bare TiN(100), MoO2Cl2 adsorbed on a full inhibitor layer of butylphosphonic acid (bound by BuPO3H2 → PC4H10O3* + ½ H2; 5.6 per nm²), less one molecule per cell,, 1.78 nm² cell | transition-state theory on rev-vdW-DF2//r2SCAN+rVV10 (remark: not checked against measurements; the adsorbed precursor is ionized, so this holds only at about one per cell; with estimated vibrations) | log10 of the rate constant for non-dissociative desorption in s⁻¹ at 250 °C 12.2
amorphous HfO2 with 6.7×10¹⁴ OH/cm², tetrakis(dimethylamido)hafnium adsorbed on a full inhibitor layer of butylamine (bound by BuNH2 + OH* → C4H10N* + H2O; 4.2 per nm²), 1.19 nm² cell | transition-state theory on r2SCAN+rVV10 (remark: not checked against measurements; one patch of a glass that a learned potential made; with estimated vibrations) | log10 of the rate constant for non-dissociative desorption in s⁻¹ at 150 °C 11.6
amorphous SiO2 with 4.1×10¹⁴ OH/cm², (2,4-dimethylpentadienyl)(ethylcyclopentadienyl)ruthenium adsorbed on a full inhibitor layer of trimethoxy(propyl)silane (bound by Si(nPr)(OMe)3 + H* → SiC5H13O2* + CH4O; 2.8 per nm²), 1.45 nm² cell | transition-state theory on r2SCAN+rVV10 (remark: not checked against measurements; one patch of a glass that a learned potential made; the slab has a lower form; with estimated vibrations) | log10 of the rate constant for non-dissociative desorption in s⁻¹ at 150 °C 12.6
(0001) surface of β-Si3N4 with 6.0 OH and 6.0 NH groups per square nanometre, HfCl4 adsorbed on a full inhibitor layer of (dimethylamino)trimethylsilane (bound by SiMe3(NMe2) + H* → SiC3H9* + C2H7N; 2.0 per nm²), 1.50 nm² cell | transition-state theory on optB88-vdW//r2SCAN+rVV10 (remark: not checked against measurements; the slab has a lower form; with estimated vibrations) | log10 of the rate constant for non-dissociative desorption in s⁻¹ at 150 °C 12.6
clean (0001) surface of ruthenium, bis(ethylcyclopentadienyl)ruthenium adsorbed on a full inhibitor layer of acetic acid (bound by AcOH → C2H3O2* + ½ H2; 7.6 per nm²), less one molecule per cell,, 1.57 nm² cell | transition-state theory on optB88-vdW//r2SCAN+rVV10 (remark: not checked against measurements; with estimated vibrations) | log10 of the rate constant for non-dissociative desorption in s⁻¹ at 150 °C 10.0 | log10 of the rate constant for non-dissociative desorption in s⁻¹ at 250 °C 11.6 | log10 of the rate constant for non-dissociative desorption in s⁻¹ at 350 °C 12.6
amorphous Ta2O5 with 4.7×10¹⁴ OH/cm², full inhibitor layer of pyridine (bound by pyridine → pyridine*), 1.27 nm² cell, 1.6 molecules per nm² | transition-state theory on ωB97M-V//r2SCAN+rVV10 (remark: r2SCAN+rVV10 missed its lab check on layers' densities and losses; one more molecule would fit; one patch of a glass that a learned potential made; the slab has a lower form) | log10 of the rate constant for non-dissociative desorption in s⁻¹ at 150 °C 2.3 | log10 of the rate constant for non-dissociative desorption in s⁻¹ at 250 °C 5.1 | log10 of the rate constant for non-dissociative desorption in s⁻¹ at 350 °C 7.0 | log10 of the rate constant for non-dissociative desorption in s⁻¹ at 450 °C 8.4
bare W(110), tricarbonyl(cycloheptatriene)molybdenum adsorbed on a full inhibitor layer of acetic acid (bound by AcOH → C2H3O2* + ½ H2; 7.4 per nm²), less one molecule per cell,, 1.48 nm² cell | transition-state theory on optB88-vdW//r2SCAN+rVV10 (remark: not checked against measurements; with estimated vibrations) | log10 of the rate constant for non-dissociative desorption in s⁻¹ at 150 °C 11.5 | log10 of the rate constant for non-dissociative desorption in s⁻¹ at 250 °C 12.8
H-passivated Si(100)-2×1 with each dimer atom bonded to one H, trichloro(cyclopentadienyl)hafnium adsorbed, 1.18 nm² cell | transition-state theory on ωB97M-V//r2SCAN+rVV10 (remark: not checked against measurements) | log10 of the rate constant for non-dissociative desorption in s⁻¹ at 150 °C 11.4 | log10 of the rate constant for non-dissociative desorption in s⁻¹ at 250 °C 12.6
clean (110) surface of molybdenum, H2 adsorbed on a full inhibitor layer of methanethiol (bound by MeSH → CH3S* + ½ H2; 7.8 per nm²), 1.54 nm² cell | transition-state theory on optB88-vdW//r2SCAN+rVV10 (remark: r2SCAN+rVV10 missed its lab check on layers' densities and losses) | log10 of the rate constant for non-dissociative desorption in s⁻¹ at 150 °C 11.8 | log10 of the rate constant for non-dissociative desorption in s⁻¹ at 250 °C 11.8 | log10 of the rate constant for non-dissociative desorption in s⁻¹ at 350 °C 11.7 | log10 of the rate constant for non-dissociative desorption in s⁻¹ at 450 °C 11.7
bare Cu(111), HfCl4 adsorbed on a full inhibitor layer of trichloro(propyl)silane (bound by Si(nPr)Cl3 → SiC3H7Cl2* + Cl*; 2.0 per nm²), 1.48 nm² cell | transition-state theory on r2SCAN+rVV10 (remark: not checked against measurements; the adsorbed precursor has a lower state, perhaps behind a barrier; with estimated vibrations) | log10 of the rate constant for non-dissociative desorption in s⁻¹ at 150 °C 12.4
amorphous Al2O3 with 7.2×10¹⁴ OH/cm², tetrakis(dimethylamido)hafnium adsorbed on a full inhibitor layer of butylphosphonic acid (bound by BuPO3H2 + OH* → PC4H10O3* + H2O; 5.4 per nm²), 1.11 nm² cell | transition-state theory on optB88-vdW//r2SCAN+rVV10 (remark: not checked against measurements; one patch of a glass that a learned potential made; the reference layer relaxed to a lower form; the slab has a lower form; with estimated vibrations) | log10 of the rate constant for non-dissociative desorption in s⁻¹ at 150 °C 9.3 | log10 of the rate constant for non-dissociative desorption in s⁻¹ at 250 °C 11.2 | log10 of the rate constant for non-dissociative desorption in s⁻¹ at 350 °C 12.4